Hf2Bi (C2/m, monoclinic), (001) slab by r2SCAN+rVV10 => surface energy γ 0.76 J/m^2
RaBaPt2Si2 (P21, monoclinic), (100) slab by r2SCAN meta-GGA => surface energy γ 0.93 J/m^2
CsIrGe (Cmcm, orthorhombic), (010) slab by r2SCAN meta-GGA => surface energy γ 0.04 J/m^2
NdPaN2Se (P2/m, monoclinic), (11-1) slab by r2SCAN meta-GGA => surface energy γ 0.77 J/m^2
Li2BaLaGe3 (Cmcm, orthorhombic), (111) slab by DFT (PBE) => surface energy γ 0.70 J/m^2
hcp Pb (P63/mmc, hexagonal), (10-11) slab by DFT (PBE) => surface energy γ 0.30 J/m^2; vs measured: Pb (Fm-3m): mean surface energy 0.62 J/m² (high temperature, near melting point)
PaOs3 (Pm-3m, cubic), (221) slab, same orientation, cut at a different position by DFT (PBE) => surface energy γ 2.26 J/m^2
AuBe (Pm-3m, cubic), (221) slab by r2SCAN meta-GGA => surface energy γ 1.15 J/m^2
Th5GeS4 (I4/mmm, tetragonal), (001) slab by DFT (PBE) => surface energy γ 0.80 J/m^2
BaY2MgO5 (Immm, orthorhombic), (100) slab by r2SCAN meta-GGA => surface energy γ 1.32 J/m^2
AcSi2P2N7 (Pmn21, orthorhombic), (110) slab by r2SCAN meta-GGA => surface energy γ 2.07 J/m^2
CdW2S7 (C2, monoclinic), (100) slab by r2SCAN+rVV10 (remark: perhaps lowered by a distortion) => surface energy γ 0.32 J/m^2
BaPt (Pm-3m, cubic), (210) slab by DFT (PBE) => surface energy γ 0.57 J/m^2
half-Heusler YNiSb, (100) slab, spin polarization neglected by r2SCAN+rVV10 => surface energy γ 1.50 J/m^2
NbAs (I41md, tetragonal), (001) slab by r2SCAN meta-GGA => surface energy γ 2.12 J/m^2
AgBa2O2I (R-3m), (10-17) surface by r2SCAN+rVV10 => surface energy γ 0.50 J/m^2
ZrPd2 (I4/mmm, tetragonal), (112) slab by r2SCAN meta-GGA => surface energy γ 1.73 J/m^2
Ba3Pb5 (Cmcm), (001) surface by DFT (PBE) => surface energy γ 0.47 J/m^2
NaNiP (P4/nmm, tetragonal), (001) slab, spin polarization neglected by r2SCAN+rVV10 => surface energy γ 0.42 J/m^2
KCoS2 (P-3m1, trigonal), (10-10) slab, spin polarization neglected by r2SCAN+rVV10 => surface energy γ 0.52 J/m^2
defect chalcopyrite ZnGa2Te4 (I-4), (101) surface, another cut by r2SCAN meta-GGA => surface energy γ 0.43 J/m^2
CaRh2Si2 (I4/mmm, tetragonal), (001) slab by r2SCAN+rVV10 => surface energy γ 1.50 J/m^2
LaAlSi2 (P-3m1), (0001) surface by r2SCAN meta-GGA => surface energy γ 0.86 J/m^2
BaAl2Ge2 (I4/mmm, tetragonal), (001) slab by DFT (PBE) => surface energy γ 0.43 J/m^2
SrAlGe (P-6m2), (10-10) surface by DFT (PBE) => surface energy γ 0.77 J/m^2
BaCuGe (P63/mmc), (10-12) surface by r2SCAN+rVV10 => surface energy γ 0.78 J/m^2
ScPdSb (P4/nmm, tetragonal), (001) slab by r2SCAN+rVV10 => surface energy γ 0.84 J/m^2
La2AlGe (Amm2, orthorhombic), (001) slab by DFT (PBE) => surface energy γ 0.57 J/m^2
BaAlSnH (P3m1, trigonal), (01-11) slab by r2SCAN+rVV10 (remark: may be polar) => surface energy γ 0.96 J/m^2
ThAuPb (F-43m, cubic), (100) slab by r2SCAN meta-GGA => surface energy γ 0.89 J/m^2
β-USi2 (P6/mmm, hexagonal), (11-21) slab by DFT (PBE) => surface energy γ 1.49 J/m^2
LiTh2Te3 (P-3m1, trigonal), (0001) slab, same orientation, cut at a different position by r2SCAN+rVV10 => surface energy γ 0.45 J/m^2